DFT results

Task: estimate the MACE-MPA-0 (machine-learned potential) result for PtPbCSn in P3m1.
Answer: lowest q = 0 optical phonon frequency ν_opt (minus sign if imaginary) 14.61 cm-1